Formula	Space group	System	Functional	Remark	Computed energy band gap [eV]	lab value
InBP2	R3m, #160	-	HSE06	-	0.6	-
Ag2ZnSiSe2S2	C2, #5	-	HSE06	-	2.4	-
Pd5Hf	Cmmm, #65	using the Pd5Zn cell parameters	r²SCAN+rVV10	-	0.0	-
Rb2LiIrI6	P-3m1	at 1 GPa	HSE06	-	2.5	-
AlCu	Cmmm, #65	-	BEEF-vdW	-	0.0	AlCu (body-centered orthorhombic): band gap 0 eV (metallic, no gap)
CaAu2Ga3	P6/mmm, #191	-	optB88-vdW	-	0.0	-
La2PdZnAs2O2	P-4m2, #115	biaxially strained by +2.4% in the (110) plane	HSE06	-	0.0	-
NbAg4	I4/m	-3% biaxial strain in the (001) plane	WC	-	0.0	-
NaAg2ScCl6	R-3, #148	uniaxial strain ε = +2% along [1-100]	HSE06	doubtful: the cell may not be fully relaxed	4.6	-
In2GaTeSe2	P3m1, #156	uniaxially strained by +1.6% along [11-20], zero transverse strain	HSE06+D3(BJ)	-	0.7	-
PbGeSi2O8	Immm, #71	-	LAK	-	2.0	-
Al5N2P3	Imm2, #44	using the Al5N2As3 cell parameters	evGW0@r²SCAN	-	1.3	-